DFT results

According to rev-vdW-DF2, the band of the O-H stretch of OH bonded to Si (one mode per cell) at the reacting site after the step O-HfCl3* + H → O-HfCl2* + HCl (earlier: HfCl4 binds at O-H and loses Cl as HCl) on α-cristobalite SiO2(101) with a single-silanol density of 4.9 nm⁻² (1.6 nm² cell) (remark: the product may have lower forms) has an average interatomic distance in the bonds that stretch of 0.972 Å.
At the PBEsol level, the band of the Ge-H stretch of GeH bonded to three Si (one mode per cell) at the reacting site before the step Br* + H* → HBr(g) (at neighbouring atoms of two dimers in one row (Ge-Br and Ge-H)) on otherwise H-covered Si(001)-2×1 (2.4 nm² cell) shows an average interatomic distance in the bonds that stretch of 1.543 Å.
At the r2SCAN+rVV10 level, the band of the O-H stretch of OH bonded to two Hf and Mo (one mode per cell) at the reacting site after the step O-H* + MoO2Cl2 → O-MoO2Cl* + HCl on hydroxylated m-HfO2(001) with 7.6 bridging OH/nm² (1.1 nm² cell) (remark: the product may have lower forms) shows an average interatomic distance in the bonds that stretch of 0.966 Å and a Cartesian force constant of the bonded pair projected onto the bond axis of 47.6 eV/Å².
According to r2SCAN+rVV10, the band of the Al-O stretch of O bonded to three Al and Hf (mixed with the motion of the slab's own bonds; antisymmetric Al-O stretch of O bonded to two Al and Hf; one mode per cell) at the reacting site before the step HfCl3* → HfCl2* + Cl* (earlier: HfCl4 dissociates at its bond to Cl) on clean α-Al2O3(0001) surface (1.4 nm² cell) (remark: other bonds also changed, which the equation doesn't show) has an average interatomic distance in the bonds that stretch of 1.848 Å and a Cartesian force constant of the bonded pair projected onto the bond axis of 7.5 eV/Å².
According to PBEsol, the band of the Ga-O stretch of OH bonded to Ga (the lower in wavenumber of 2 such; one mode per cell) at the reacting site before the step O-H* + SiMe3(NMe2) → O-SiMe3* + HNMe2 on a-InGaZnO4 with 6.9 surface OH sites per nm² (1.2 nm² cell) (remark: one small patch, and a learned potential made the glass) has an average interatomic distance in the bonds that stretch of 1.829 Å.
At the rev-vdW-DF2 level, the band of the antisymmetric N-H stretch of NH2 bonded to Si (one mode per cell) at the reacting site after the step Ru(chd)(CO)3 → Ru(chd)(CO)2* + CO (chd = 1,3-cyclohexadiene) on β-Si3N4(0001) with NH2 and NH coverages of 6.0 and 6.0 nm⁻² (1.5 nm² cell) (remark: the product may have lower forms) shows an average interatomic distance in the bonds that stretch of 1.023 Å.